Simulation summary

r²SCAN+rVV10 gives orthorhombic Hg$_2$BeTe$_3$ (space group Cmc2$_1$) an RMS atomic displacement (Te, a axis, 298 K) of 0.123 Å, a √⟨u_b²⟩ of Te at 298 K of 0.125 Å and an rms thermal displacement of Te atoms parallel to c at 298 K of 0.125 Å.